| Crystal | Symmetry | Functional | Calculated least direct gap by G0W0 with spin-orbit coupling [eV] | Calculated excess of the least direct gap over the band gap by G0W0 with spin-orbit coupling [eV] |
|---|---|---|---|---|
| lithium lead triiodide | R-3 | G0W0 from r²SCAN (with r²SCAN's spin-orbit coupling added) | 3.50 | 0.10 |
| rock-salt MgS | Fm-3m | G0W0 from r²SCAN | 5.72 | 0.94 |
| strontium niobium oxide SrNb2O4 | Pbcm | G0W0 from r²SCAN (with r²SCAN's spin-orbit coupling added) | 2.18 | 0.33 |
| ordered Mg0.5Hg0.5Se | I-42d | G0W0 from r²SCAN (with r²SCAN's spin-orbit coupling added) | 1.87 | 0.00 |
| zinc aluminate spinel | Fd-3m | G0W0 from r²SCAN (with r²SCAN's spin-orbit coupling added) | 7.28 | 0.02 |
| pyrochlore yttrium digermanate | Fd-3m | G0W0 from r²SCAN (with r²SCAN's spin-orbit coupling added) | 5.99 | 0.15 |
| Ca4N2S | Pnma | G0W0 from r²SCAN | 3.17 | 0.00 |
| CdGa2GeN4 | I-42m | G0W0 from r²SCAN (with r²SCAN's spin-orbit coupling added) | 2.59 | 0.00 |
| silver zinc gallium sulfide AgZn3GaS5 | P1 | G0W0 from r²SCAN (with r²SCAN's spin-orbit coupling added) | 3.06 | 0.00 |
| ordered Cd0.4Zn0.6S | R3m | G0W0 from r²SCAN (with r²SCAN's spin-orbit coupling added) | 2.68 | 0.00 |
| Sb2Se2S | R-3m | G0W0 from r²SCAN (with r²SCAN's spin-orbit coupling added) | 0.25 | 0.00 |
| BaSrO2 | R-3m | G0W0 from r²SCAN (with r²SCAN's spin-orbit coupling added) | 4.58 | 0.00 |
| rocksaline MgMoN2 | - | G0W0 from r²SCAN (with r²SCAN's spin-orbit coupling added) | 2.18 | 0.90 |
| ordered MgSiAs1.5P0.5 | C2 | G0W0 from r²SCAN (with r²SCAN's spin-orbit coupling added) | 2.09 | 0.00 |
| rubidium metatitanate | Cmce | G0W0 from r²SCAN (with r²SCAN's spin-orbit coupling added) | 6.66 | 0.03 |
| In3VO7 | Cmcm | G0W0 from r²SCAN (with r²SCAN's spin-orbit coupling added) | 2.94 | 0.20 |